Calculated properties

Formula & Symmetry & Functional & Remark & Energy of formation [eV/atom] \\
\hline
Mg3MoN4 & C2/m & AM05 & doubtful: it includes the strain energy of another functional's geometry & -0.91 \\
BaSrAgSbO6 & I-4, no. 82 & DFT (PBEsol) & - & -1.78 \\